Calculated properties

rVV10+SOC gives FeCu4S4 (space group I-42m) (at 4.5 GPa) a calculated bandgap of 0.00 eV.